Simulation summary

| crystal | case | method | remark | harmonic wavenumber [cm-1] |
|---|---|---|---|---|
| OH-terminated α-cristobalite SiO₂(101) with 4.9 single Si-OH groups per nm² | gain peak (mostly the Si-H stretch of SiH2 bonded to two O; the higher in wavenumber of 2 such) in the infrared difference spectrum (after less before, reacting groups only, field normal to the surface, 20 cm-1 line width) of the step O-SiH3* + H2O → O-SiH2(OH)* + H2 (earlier: SiH3(NiPr2) binds at O-H and loses NiPr2 as HNiPr2), A_cell = 1.6 nm² | r2SCAN+rVV10 | such values missed their lab check in r2SCAN+rVV10; the product may have lower forms | 2276 |